Calculated properties

According to DFT (r2SCAN), gadolinium-doped tetragonal ZrO$_2$ (space group P42/nmc) with Gd on 6.25% of its cation sites and compensating vacancies on 1.56% of its O sites (-3% biaxial strain relative to the polar phase's (111) plane, lowest-energy orientation for this phase, one Zr$_{30}$Gd$_2$O$_{63}$ SQS cell) (remark: the same calculation in r2SCAN+rVV10 missed its lab check; the tetragonal cell is distorted, and is tetragonal only on average) has an energy relative to the antipolar Pbca film of -44.8 meV per formula unit.